First-principles data

We ran HSE06 ΔSCF on r2SCAN+rVV10 geometries on a C atom (in a molecule with no bond to the surface; bonded to 3 H and N; one of 4 alike) of intact adsorbed Hf(NEtMe)4 on α-cristobalite SiO<sub>2</sub>(101) surface with 4.9 single silanol groups per nm² (surface coverage 0.61 nm⁻²) (remark: not checked against measurements; at best metastable, as a reacted form is lower) and found that its core-level shift of C 1s, referenced to C bonded to 3 H and N in isolated Hf(NEtMe)4, mean of 4 such atoms is 0.02 eV.
We ran PBEsol ΔSCF on r2SCAN+rVV10 geometries on a C atom (bonded to 3 C and Ru; one of 3 alike) of intact adsorbed (2,4-dimethylpentadienyl)(ethylcyclopentadienyl)ruthenium on bare Ru(0001) slab (surface coverage 0.99 nm⁻²) (remark: not checked against measurements; partly dissociated, with a bond stretched by over 18%) and found that its core-level C 1s binding-energy shift (relative to C bonded to 3 C and Ru in gaseous Ru(EtCp)(dmpd), a mean over 3 such atoms, after adding the adsorbate-free surface's work function) is -0.21 eV.
When a C atom (bonded to H and 2 C; C-C 1.38 to 1.48 Å) of intact adsorbed Pt(MeCp)Me3 on bare (100)-oriented germanium surface with asymmetric dimers in a primitive (2×2) pattern (surface coverage 0.78 nm⁻²) is calculated with r2SCAN ΔSCF on r2SCAN+rVV10 geometries (remark: not checked against measurements; partly dissociated, with a bond stretched by over 18%; at best metastable, as a reacted form is lower; less sure, as electrons probably drifted into a level that the hole pulls down), the core-level C 1s binding-energy shift (relative to C bonded to H, 2 C and Pt in gaseous Pt(MeCp)Me3, 1.41, 1.43 and 2.33 Å from its heavy neighbours) is -1.03 eV and the final-state (screening) part of the C 1s shift (relative to C bonded to H, 2 C and Pt in gaseous Pt(MeCp)Me3, 1.41, 1.43 and 2.33 Å from its heavy neighbours) is -1.97 eV.
When a C atom (bonded to H and 2 C; the lower in binding energy of 2 such; one of 2 alike) of gaseous pyridine (free gas-phase molecule) is calculated with all-electron r2SCAN ΔSCF on r2SCAN+rVV10 geometries, the C 1s CLS relative to C coordinated to 4 H in an isolated CH<sub>4</sub> molecule is -0.15 eV.